tetragonal La$_{2}$GaO$_{2}$ in I4/mmm was studied in r2SCAN, where its density of states within about 0.2 eV of the Fermi level equals 0.987 states/eV per atom.
Within LAK, trigonal Ni$_{2}$PtCu$_{4}$Al$_{3}$ in P3m1 (P = 16 GPa) is found to have a density of states within about 0.2 eV of the Fermi level of 0.334 states/eV per atom.
orthorhombic Nb$_{4}$Au in Fmmm (+2.4% axial strain in the [001] direction) was studied in HLE17, where its density of states within about 0.2 eV of the Fermi level equals 0.935 states/eV per atom.
Within r2SCAN, orthorhombic HfSc$_{2}$Pt$_{2}$Ag$_{3}$ in Amm2 (P = 10 GPa) is found to have a density of states within about 0.2 eV of the Fermi level of 0.503 states/eV per atom.
Within LDA, hexagonal PuIr$_{3}$B$_{2}$ in P6/mmm ((0001) in-plane biaxial strain of +2.4%) is found to have a density of states within about 0.2 eV of the Fermi level of 1.149 states/eV per atom, a spin polarisation near the Fermi level of 90.79 %, a largest spin moment on one atom of 4.744 μB, an energy relative to the unstrained cell of 20.94 meV/atom and a mean in-plane stress, positive in tension of 10.77 GPa.
rhombohedral Rb$_{4}$PtAs$_{2}$ in R$\bar{3}$m (P = 6 GPa) was studied in PBEsol, where its density of states within about 0.2 eV of the Fermi level equals 0.821 states/eV per atom.
hexagonal TiCo$_{3}$B$_{2}$ in P6/mmm was studied in r2SCAN, where its density of states within about 0.2 eV of the Fermi level equals 0.463 states/eV per atom, its spin polarisation near the Fermi level equals 15.94 % and its largest spin moment on one atom equals 0.357 μB.
Within optB88-vdW, Sr2Ni2CP2 in C2/m is found to have a density of states within about 0.2 eV of the Fermi level of 0.457 states/eV per atom.
Within N12, IrCuN4 in Cmmm is found to have a density of states within about 0.2 eV of the Fermi level of 0.699 states/eV per atom.
Within LDA, Co3Ni in Pmmn is found to have a density of states within about 0.2 eV of the Fermi level of 0.777 states/eV per atom, a spin polarisation near the Fermi level of -55.35 % and a largest spin moment on one atom of 1.569 μB.
Within r²SCAN+SOC, tetragonal Ca$_{5}$Cd$_{4}$Sn in P4/mmm (at the lattice parameters of Ca$_{5}$In$_{4}$Sn) is found to have a density of states within about 0.2 eV of the Fermi level of 0.585 states/eV per atom.
Within PBEsol, tetragonal NpRu$_{2}$Si$_{2}$ in I4/mmm is found to have a density of states within about 0.2 eV of the Fermi level of 2.109 states/eV per atom, a spin polarisation near the Fermi level of 74.52 %, a shear modulus (Hill average) of 56.77 GPa, a Young's modulus (Hill average) of 153.6 GPa, an elastic constant C11 of 221.7 GPa and an elastic constant C12 of 185.8 GPa.